Relaxed structures from a DFT study of the etch step (*O)Si(CH3)3 + HF(g) + H2O(g) → *OH + H2O(g) + SiF(CH3)3(g) (HF breaking the last Si-O back bond, with H2O as the proton's relay) on α-cristobalite SiO2(101) with 4.9 single silanols per nm²

They can include metastable forms, forms that only their symmetry keeps from distorting, and reference structures, such as a clean host or a free molecule. Many lattices were held, and may come from another functional. Learned potentials proposed many of the starting structures, and made any amorphous part.

A slab (3 C, 24 H, 64 O and 33 Si atoms), relaxed in r2SCAN+rVV10 with the first 40 atoms held:
124
Lattice="12.8567 0 0 -2.0524 12.6918 0 0 0 27.5" pbc="T T F"
H 7.08 2.814 6
H 3.353 5.987 6
H -0.375 9.16 6
H 8.755 12.333 6
H 1.73 0.184 6.474
H 10.859 3.357 6.474
H 7.132 6.53 6.474
H 3.405 9.703 6.474
O 5.86 1.102 7.332
O 2.133 4.275 7.332
O 11.262 7.448 7.332
O 7.535 10.621 7.332
Si 6.589 2.542 7.355
Si 2.862 5.715 7.355
Si -0.866 8.888 7.355
Si 8.264 12.061 7.355
Si 2.254 0.295 7.843
O 9.267 0.518 7.773
Si 11.383 3.467 7.843
O 5.539 3.691 7.773
Si 7.656 6.64 7.843
O 1.812 6.864 7.773
Si 3.929 9.813 7.843
O 10.941 10.037 7.773
O 0 2.816 7.898
O 9.129 5.989 7.898
O 5.402 9.162 7.898
O 1.675 12.335 7.898
Si 5.232 0.017 8.345
O 2.383 1.84 8.29
Si 1.505 3.19 8.345
O 11.512 5.013 8.29
Si 10.634 6.363 8.345
O 7.785 8.186 8.29
Si 6.907 9.536 8.345
O 4.058 11.358 8.29
O 7.806 2.577 8.414
O 4.078 5.75 8.414
O 0.351 8.923 8.414
O 9.481 12.096 8.414
Si 9.107 1.721 8.85
O 10.409 2.677 8.865
Si 5.378 4.891 8.852
O 6.68 5.848 8.865
Si 1.65 8.065 8.854
O 2.954 9.02 8.867
Si 10.781 11.238 8.855
O -0.773 12.194 8.866
O 5.253 0.66 9.822
O 1.529 3.833 9.823
O 10.664 7.012 9.819
O 6.897 10.166 9.834
O 5.188 4.296 10.343
O 8.928 1.153 10.352
O 1.449 7.491 10.351
O 10.586 10.671 10.357
O 0.063 2.178 11.238
O 9.157 5.381 11.217
O 1.731 11.693 11.237
Si 4.572 0.418 11.258
Si 0.851 3.595 11.262
Si 9.969 6.783 11.25
O 5.438 8.552 11.311
Si 6.238 9.96 11.293
O 3.548 1.628 11.577
O -0.169 4.804 11.587
O 8.97 8.008 11.567
O 5.248 11.193 11.628
Si 9.396 1.401 11.882
Si 5.652 4.526 11.879
Si 1.917 7.697 11.89
Si 11.055 10.885 11.894
O 7.127 3.923 12.144
O 3.381 7.072 12.137
O -0.33 10.275 12.144
O 10.855 0.776 12.165
O 9.527 2.973 12.232
O 5.767 6.096 12.221
O 2.041 9.265 12.264
O -1.682 12.452 12.269
O 5.722 0.449 12.392
Si 12.407 1.145 12.385
O 2.005 3.612 12.397
Si 8.668 4.334 12.361
O 11.119 6.781 12.389
Si 4.922 7.463 12.405
O 7.419 9.977 12.401
Si 1.219 10.648 12.374
Si 3.329 2.742 12.735
Si -0.413 5.92 12.739
Si 8.736 9.104 12.741
O 8.324 0.659 12.836
O 4.598 3.741 12.827
O 0.853 6.923 12.835
O 10.003 10.105 12.846
Si 5.019 12.323 12.769
O -0.208 1.835 13.844
O 8.904 5.024 13.822
O 1.457 11.337 13.837
O 5.102 8.046 13.907
O 2.992 1.998 14.148
H 9.816 4.988 14.148
O 8.409 8.341 14.143
H 0.705 1.801 14.167
O -0.768 5.185 14.15
H 8.708 7.428 14.233
H 6.009 8.191 14.206
H 2.344 11.217 14.203
O 4.772 11.643 14.202
H 3.332 1.102 14.26
H -0.397 4.307 14.301
H 7.733 11.884 14.946
H 7.347 10.236 15.456
H 7.793 1.512 15.692
C 7.2 11.292 15.697
Si 5.401 11.752 15.746
C 7.226 0.816 16.318
H 6.173 1.115 16.279
H 4.454 9.554 16.343
H 7.678 11.478 16.664
C 4.401 10.563 16.763
H 3.346 10.854 16.8
H 7.566 0.945 17.35
H 4.763 10.519 17.795
